[HSE06-D3(BJ)//r2SCAN+rVV10] Mo native oxide, modeled as a-MoO3 with 4.1 OH/nm², reaction O-H* + Ru(EtCp)2 → O-Ru(EtCp)* + EtCpH (Ru(EtCp)2 = bis(ethylcyclopentadienyl)ruthenium) at a full inhibitor layer of butanethiol (bound by BuSH + OH* → C4H9S* + H2O; 4.1 per nm²), less one molecule per cell,, 1.46 nm² surface unit cell (remark: not checked against measurements; a spectator ligand has slipped on or left its metal; its electronic state is in doubt; one patch of a glass that a learned potential made; other bonds change too): reaction energy from the separated reactants to the adsorbed products = 1.06 eV
[transition-state theory on rev-vdW-DF2//r2SCAN+rVV10] β-Si3N4(0001) with 6.0 OH and 6.0 NH per nm², carrying the product of O-H* + Ru(PhEt)(Et-chd) → O-Ru(PhEt)(Et-chd·H)*, H2 adsorbed, 1.50 nm² surface unit cell (remark: not checked against measurements; the slab has a lower form): lg(k_des/s⁻¹), molecular desorption, T = 150 °C = 12.8, lg(k_des/s⁻¹), molecular desorption, T = 250 °C = 12.8, lg(k_des/s⁻¹), molecular desorption, T = 350 °C = 12.8, lg(k_des/s⁻¹), molecular desorption, T = 450 °C = 12.7
[optB88-vdW//r2SCAN+rVV10] pristine Mo(110), reaction AlCl3 → AlCl2* + Cl* at a full inhibitor layer of aniline (bound by aniline → C6H6N* + ½ H2; 2.6 per nm²), 1.54 nm² surface unit cell (remark: not checked against measurements; the inhibitors move aside, over an unknown barrier): transition-state energy relative to the separated reactants = 0.18 eV, surface reaction barrier starting from the adsorbed state = 1.96 eV, TS energy on the inhibited surface relative to that on the uninhibited surface, each at its best site = 2.59 eV, reaction energy from the separated reactants to the adsorbed products = -0.47 eV
[transition-state theory on HSE06-D3(BJ)//r2SCAN+rVV10] amorphous HfO2 with 6.7 OH/nm², reaction O-H* + LaCp3 → O-La(C5H5)2* + CpH (LaCp3 = tris(cyclopentadienyl)lanthanum) at a full inhibitor layer of butanethiol (bound by BuSH + OH* → C4H9S* + H2O; 3.3 per nm²), 10 Pa gas pressure, 1.19 nm² cell (remark: not checked against measurements; one patch of a glass that a learned potential made; the inhibitors move aside, over an unknown barrier; with estimated vibrations): log10 of the site-normalised net rate (s⁻¹) at 150 °C, parallel reactions not considered = -10.2, log10 of the site-normalised net rate (s⁻¹) at 250 °C, parallel reactions not considered = -8.6, log10 of the site-normalised net rate (s⁻¹) at 350 °C, parallel reactions not considered = -7.6
[transition-state theory on r2SCAN+rVV10] W(110)-(2×1)-O (0.5 ML, threefold hollow sites), reaction MoO2Cl2 → MoO2Cl* + Cl* at a full inhibitor layer of aniline (bound by aniline → C6H6N* + ½ H2; 3.5 per nm²), 10 Pa gas pressure, 1.70 nm² cell (remark: not checked against measurements; from a constrained structure, not a true saddle; the top may be a constrained point on the way into the layer; with estimated vibrations): log₁₀ of the Arrhenius prefactor for the surface reaction starting from the adsorbed state, in s⁻¹, at 400 °C = 12.2, log k (base 10, k in s⁻¹) for the surface reaction from the adsorbed state at 400 °C = 7.8
[transition-state theory on r2SCAN+rVV10] pristine Ru(0001), reaction HfI4 → HfI3* + I* at a full inhibitor layer of acetic acid (bound by AcOH → C2H3O2* + ½ H2; 7.6 per nm²), 10 Pa gas pressure, 1.57 nm² cell (remark: not checked against measurements; from a constrained structure, not a true saddle; the inhibitors move aside, over an unknown barrier; the top may be a constrained point on the way into the layer; with estimated vibrations): log₁₀ of the Arrhenius prefactor for the surface reaction starting from the adsorbed state, in s⁻¹, at 250 °C = 12.4
[transition-state theory on HSE06-D3(BJ)//r2SCAN+rVV10] amorphous SiO2 with 4.1 OH per nm², reaction O-[C3H9Si]* + LaCp3 → O-La(C5H5)2* + [C3H9Si]C5H5 (LaCp3 = tris(cyclopentadienyl)lanthanum) at a full inhibitor layer of (dimethylamino)trimethylsilane (bound by SiMe3(NMe2) + H* → SiC3H9* + C2H7N; 2.8 per nm²), less one molecule per cell,, 1.45 nm² cell, gas at 10 Pa (remark: not checked against measurements; one patch of a glass that a learned potential made; the slab has a lower form; with estimated vibrations): log10 of the site-normalised net rate (s⁻¹) at 150 °C, parallel reactions not considered = -29.4, log10 of the site-normalised net rate (s⁻¹) at 250 °C, parallel reactions not considered = -24.2, log10 of the site-normalised net rate (s⁻¹) at 350 °C, parallel reactions not considered = -20.7
[transition-state theory on rev-vdW-DF2//r2SCAN+rVV10] a-Al2O3 surface covered with fluorine at 7.2 atoms/nm², reaction [C6H6N]H* + Ru(EtCp)2 → [C6H6N]Ru(EtCp)* + EtCpH (Ru(EtCp)2 = bis(ethylcyclopentadienyl)ruthenium) at a full inhibitor layer of aniline (bound by aniline → aniline*; 0.9 per nm²), 10 Pa gas pressure, 1.11 nm² cell (remark: not checked against measurements; an unconfirmed saddle; one patch of a glass that a learned potential made; the separated products may be too high; the slab has a lower form; with estimated vibrations): log10 of the site-normalised net rate (s⁻¹) at 150 °C, parallel reactions not considered = -16.2, log10 of the site-normalised net rate (s⁻¹) at 250 °C, parallel reactions not considered = -13.0, log10 of the site-normalised net rate (s⁻¹) at 350 °C, parallel reactions not considered = -11.0
[transition-state theory on r2SCAN+rVV10] bare TiN(100), reaction C4H7O* + H2 → butanal + H* at a full inhibitor layer of butanal (bound by butanal → C4H7O* + ½ H2; 5.6 per nm²), 1.78 nm² cell, gas at 10 Pa (remark: this method missed its lab check on layers' densities and losses; the loss may only thin the layer): log10 of the site-normalised net rate (s⁻¹) at 150 °C, parallel reactions not considered = -12.5, log10 of the site-normalised net rate (s⁻¹) at 250 °C, parallel reactions not considered = -8.4, log10 of the site-normalised net rate (s⁻¹) at 350 °C, parallel reactions not considered = -5.7, log10 of the site-normalised net rate (s⁻¹) at 450 °C, parallel reactions not considered = -3.8
[transition-state theory on optB88-vdW//r2SCAN+rVV10] Si(100) (2×1) reconstructed surface with every dimer atom capped by one Cl, reaction SnCl4 → SnCl3* + Cl* (opening one of the surface's Si-Si bonds), 10 Pa gas pressure, 1.18 nm² cell (remark: r2SCAN+rVV10 missed its lab check on sticking probabilities; an approximate top, which may be no true saddle; its electronic state is in doubt; the product can fall back, so it assumes a further step that takes 1 s; with estimated vibrations): log10 of the site-normalised net rate (s⁻¹) at 150 °C, parallel reactions not considered = -24.4, log10 of the site-normalised net rate (s⁻¹) at 250 °C, parallel reactions not considered = -22.2, log10 of the site-normalised net rate (s⁻¹) at 350 °C, parallel reactions not considered = -20.6, log10 of the site-normalised net rate (s⁻¹) at 450 °C, parallel reactions not considered = -19.5
[transition-state theory on HSE06-D3(BJ)//r2SCAN+rVV10] hydroxylated m-ZrO2(-111) with 4.5 bridging OH/nm², MoCl5 adsorbed on a full inhibitor layer of ethanol (bound by EtOH + OH* → C2H5O* + H2O; 4.5 per nm²), 10 Pa gas pressure, 1.33 nm² cell (remark: not checked against measurements; with estimated vibrations): log10(equilibrium coverage) of the molecularly adsorbed species at 400 °C, as a fraction of sites and with reactions neglected = -7.5
[optB88-vdW//r2SCAN+rVV10] Ge(100) (2×1) reconstructed surface with every dimer atom capped by one H, reaction PCl3 → PCl2* + Cl*, 1.28 nm² surface unit cell (remark: r2SCAN+rVV10 missed its lab check on barriers; a structure isn't fully relaxed; an approximate top, which may be no true saddle; other bonds change too; the saddle may be that of another motion): surface reaction barrier starting from the adsorbed state = 1.25 eV, transition-state energy relative to the separated reactants = 0.84 eV
[RPBE//r2SCAN+rVV10] pristine Cu(111), reaction Ru(PhEt)(Et-chd) → Ru(Et-chd)* + PhEt* (Ru(PhEt)(Et-chd) = (1-ethyl-1,4-cyclohexadiene)(ethylbenzene)ruthenium), 1.48 nm² surface unit cell (remark: not checked against measurements): reaction energy from the separated reactants to the adsorbed products = 0.94 eV
[rev-vdW-DF2//r2SCAN+rVV10] bare NiAl(110), bis(ethylcyclopentadienyl)ruthenium adsorbed on a full inhibitor layer of aniline (bound by aniline → C6H6N* + ½ H2; 4.3 per nm²), less one molecule per cell,, 0.92 nm² cell (remark: not checked against measurements; crowded by its periodic images): energy change on adsorption of the intact molecule (negative if bound) = -0.77 eV
[transition-state theory on optB88-vdW//r2SCAN+rVV10] pristine C54-TiSi2(001), reaction C4H9S* → C4H8 + SH* at a full inhibitor layer of butanethiol (bound by BuSH → C4H9S* + H*; 5.1 per nm²), 1.57 nm² surface unit cell (remark: r2SCAN+rVV10 missed its lab check on layers' densities and losses; the slab has a lower form; with estimated vibrations): Arrhenius activation energy of the forward reaction at 250 °C = 1.53 eV, common logarithm of the forward-reaction rate coefficient in s⁻¹ at 250 °C = -1.1, log10(k_rev/s⁻¹) at 250 °C = 7.3, Arrhenius activation energy for desorption of the gaseous product at 250 °C = 0.63 eV, log10 k_des (k_des in s⁻¹) for the gaseous product at 250 °C = 10.9
[r2SCAN+rVV10] O-Mo(PhEt)(PhEt·H)*-modified a-Ta2O5 (4.7 OH per square nanometre), the chemisorbed product of O-H* + Mo(PhEt)2 → O-Mo(PhEt)(PhEt·H)*, reaction Mo(PhEt)(PhEt·H)* + H2 → MoH(PhEt)(PhEt·H)* + H* (with that H on an atom that held the fragment), 1.27 nm² surface unit cell (remark: one patch of a glass that a learned potential made; the precursor's own reaction is doubtful; the reference surface isn't in its lowest form; the slab has a lower form; the surface rearranged as it relaxed): q_Bader of the reacting O atom at the transition state = -1.27 e, q_Bader of the reacting Mo atom at the transition state = 1.40 e
[transition-state theory on optB88-vdW//r2SCAN+rVV10] pristine Co(0001), reaction MoCl5 → MoCl5* (between the inhibitors) at a full inhibitor layer of ethanol (bound by EtOH → C2H5O* + ½ H2; 5.4 per nm²), 10 Pa gas pressure, 1.47 nm² cell (remark: not checked against measurements; from a constrained structure, not a true saddle; its electronic state is in doubt; the inhibitors move aside, over an unknown barrier; the top may be a constrained point on the way into the layer; with estimated vibrations): log10(k_rev/s⁻¹) at 400 °C = 12.2
[optB88-vdW//r2SCAN+rVV10] w-CoO(0001) with a bridging OH density of 5.7 × 10¹⁴ cm⁻² (Co native oxide model), reaction [C4H9O3P]* + Ru(tmm)(CO)3 → [C4H9O3P]Ru(tmm)(CO)2* + CO (Ru(tmm)(CO)3 = tricarbonyl(trimethylenemethane)ruthenium) at a full inhibitor layer of butylphosphonic acid (bound by BuPO3H2 → PC4H10O3* + H*; 2.8 per nm²), less one molecule per cell,, 1.40 nm² surface unit cell (remark: not checked against measurements; this method nearly closes the oxide's gap): reaction energy from the separated reactants to the adsorbed products = 0.27 eV, overall reaction energy, separated reactants to separated products = 0.44 eV
[rev-vdW-DF2//r2SCAN+rVV10] bare CoSi2(111), ending in a Si-Co-Si trilayer, reaction C4H9S* → C4H8 + SH* at a full inhibitor layer of butanethiol (bound by BuSH → C4H9S* + H*; 3.6 per nm²), 1.10 nm² cell (remark: r2SCAN+rVV10 missed its lab check on layers' densities and losses): reaction energy with products adsorbed = 0.35 eV, ΔE_rxn to the separated products = 1.32 eV, energy required to desorb the gaseous product = 0.97 eV
[transition-state theory on r2SCAN+rVV10] pristine Pt(111), reaction MoO2Cl2 → MoO2Cl* + Cl* at a full inhibitor layer of butylphosphonic acid (bound by BuPO3H2 → PC4H10O3* + ½ H2; 4.8 per nm²), less one molecule per cell,, 10 Pa gas pressure, 1.67 nm² cell (remark: not checked against measurements; an unconfirmed saddle; the product can fall back, so it assumes a further step that takes 1 s; the reference layer relaxed to a lower form; with estimated vibrations): log10 of the site-normalised net rate (s⁻¹) at 250 °C, parallel reactions not considered = -2.3, log10 of the site-normalised net rate (s⁻¹) at 400 °C, parallel reactions not considered = -2.2, log10 of the site-normalised net rate (s⁻¹) at 550 °C, parallel reactions not considered = -4.0
[transition-state theory on HSE06-D3(BJ)//r2SCAN+rVV10] amorphous InGaZnO4 with 6.9 OH/nm², reaction MoF6 → MoF5* + F* (with one of the surface's O pulled off it and onto the Mo), 10 Pa gas pressure, 1.16 nm² cell (remark: r2SCAN+rVV10 missed its lab check on sticking probabilities; a lower, reacted state exists; an approximate top, which may be no true saddle; includes a rearrangement of the surface; one patch of a glass that a learned potential made; other bonds change too; the product can fall back, so it assumes a further step that takes 1 s; the saddle covers only part of the step; the saddle may be that of another motion; the slab has a lower form; with estimated vibrations): log10 of the site-normalised net rate (s⁻¹) at 150 °C, parallel reactions not considered = 4.2, log10 of the site-normalised net rate (s⁻¹) at 250 °C, parallel reactions not considered = 4.0, log10 of the site-normalised net rate (s⁻¹) at 350 °C, parallel reactions not considered = 3.7, log10 of the site-normalised net rate (s⁻¹) at 450 °C, parallel reactions not considered = 3.4